According to r2SCAN, InGa$_2$Al$_3$As$_4$BiSb (Cm, monoclinic) (remark: doubtful: the gap is so narrow that the bands may be inverted) has an electron effective mass of 0.07 electron masses.